First-principles data

MoFe₂ Laves phase [P6₃/mmc] by DFT-r2SCAN => net moment 1.79 μB per atom
double perovskite Ba₂InSbO₆ by r2SCANh => calculated band gap 2.64 eV
intermetallic SrCu₃Ga₂ [Cmcm] by DFT-r2SCAN => shear modulus 35 GPa, Young's modulus 91 GPa
rock-salt LaP [Fm-3m] by DFT-r2SCAN => density 5.04 g/cm³, energy above competing phases -235 meV/atom, cohesive energy 5.48 eV/atom [lab value: density = 5.22 g/cm³, cohesive energy = 1050 kJ/mol (heats of formation)]
Hf2Co7 [Fmmm], (100) surface by DFT-r2SCAN => work function 4.16 eV
gittinsite (CaZrSi₂O₇) by DFT-r2SCAN => calculated band gap 5.35 eV
nickel vanadium oxide (NiVO₃) [P1̄] by r2SCAN+U => bulk modulus 198 GPa
cobalt gallium germanide (Co₃Ga₂Ge) [Cmmm] by r2SCAN+DMFT at 600 K with a fixed double counting, paramagnetic => paramagnet's gap by DMFT 0.0 eV, instantaneous local moment by DMFT 1.377 μB, lasting local moment by DMFT 0.31 μB
SbSiTe₃ [R3̄] by r2SCAN+rVV10 => volume 32.4 Å³ per atom
thorium nickel germanide (ThNiGe₃) [P2/m] by DFT-r2SCAN => density 8.93 g/cm³, energy above competing phases 26 meV/atom, cohesive energy 5.02 eV/atom, states at Fermi level 0.31 per eV per atom
CaCrP₂O₇ [P1̄] by DFT-HSE06 => calculated band gap 4.60 eV
KSbTeO6 [Imma] by DFT-r2SCAN => energy of formation -1.50 eV per atom